First-principles data

WC (P-6m2), WC-type structure, in compression along [2-1-10], other stresses relaxed by DFT (r2SCAN) => relative volume change at 12% compressive strain -7.6 %, relative volume change at 14% compressive strain -8.9 %, relative volume change at 16% compressive strain -10.1 %, relative volume change at 18% compressive strain -10.8 %, relative volume change at 20% compressive strain -10.7 %
Ti2AlN (P63/mmc), MAX phase, shear system (0001)[1-100], all other stress components held at zero by DFT (r2SCAN) => volumetric strain at a shear strain of 1.4% 0.0 %, volumetric strain at a shear strain of 3.5% 0.1 %, volumetric strain at a shear strain of 7% 0.4 %, volumetric strain at a shear strain of 10.5% 0.8 %, volumetric strain at a shear strain of 12.2% 1.1 %, volumetric strain at a shear strain of 12.7% 1.1 %